First-principles data

InSiTe3 (P-31m), Ca substituting for In, 1 in 6
functional: HSE06
calculated largest spacing between adjacent energy levels near the Fermi level: 1.083 eV
calculated energy of the lowest unoccupied state relative to the highest occupied state: 0.000 eV

Ruddlesden-Popper Sr3Mn2O7, neutral Sr vacancy defect (12-fold site), periodic cell with 48 atoms
functional: CAM-B3LYP
remark: not the ground state
calculated largest spacing between adjacent energy levels near the Fermi level: 3.609 eV
calculated energy of the lowest unoccupied state relative to the highest occupied state: 3.609 eV
total spin magnetic moment of the cell: 22 μB
maximum site-projected spin moment: 2.805 μB